Computed values

## amorphous SiO2 with 4.1 OH per nm², reaction O-H* + Ru(dmbd)(CO)3 → O-Ru(CO)3(dmbd·H)* (Ru(dmbd)(CO)3 = tricarbonyl(2,3-dimethylbutadiene)ruthenium) at a full inhibitor layer of bis(dimethylamino)dimethylsilane (bound by SiMe2(NMe2)2 + H* → SiC4H12N* + C2H7N; 2.1 per nm²), 1.45 nm² cell, gas at 10 Pa
transition-state theory on ωB97M-V//r²SCAN+rVV10 results
remark: not checked against measurements; one patch of a glass that a learned potential made; the slab has a lower form; with estimated vibrations
log10 of the first-order rate constant for reaction of the adsorbed species, in s⁻¹, at 250 °C: -15.1

## amorphous Si3N4 film surface with NH2 and NH site densities of 4.3 and 4.3 nm⁻², respectively, reaction Mo(CO)6 → MoC6O6(NH2)* (in which the surface's Si-N bond parts, with what it took from the surface in brackets) at a full inhibitor layer of butanal (bound by butanal → C4H8O*; 0.9 per nm²), 1.16 nm² periodic slab, gas held at 10 Pa
transition-state theory on optB88-vdW//r²SCAN+rVV10 results
remark: not checked against measurements; from a constrained structure, not a true saddle; its edge-sharing tetrahedra may be unusually reactive; one patch of a glass that a learned potential made; the slab has a lower form; with estimated vibrations
log10 of the first-order rate constant for reaction of the adsorbed species, in s⁻¹, at 250 °C: -1.8

## a-Al2O3 with a surface OH coverage of 7.2 per nm², reaction O-H* + MoO2Cl2 → O-MoO2Cl* + HCl at a full inhibitor layer of ethanol (bound by EtOH + OH* → C2H5O* + H2O; 5.4 per nm²), 1.11 nm² periodic slab, gas held at 10 Pa
transition-state theory on rev-vdW-DF2//r²SCAN+rVV10 results
remark: not checked against measurements; one patch of a glass that a learned potential made; the slab has a lower form; with estimated vibrations
log10 of the first-order rate constant for reaction of the adsorbed species, in s⁻¹, at 400 °C: 8.7

## amorphous HfO2 with 6.7 OH per nm², reaction BCl3 → BCl2* + Cl*, 1.19 nm² cell, gas at 10 Pa
transition-state theory on optB88-vdW//r²SCAN+rVV10 results
remark: r2SCAN+rVV10 missed its lab check on sticking probabilities; includes a surface proton's move; one patch of a glass that a learned potential made; other bonds change too
log10 of the first-order rate constant for reaction of the adsorbed species, in s⁻¹, at 250 °C: 12.0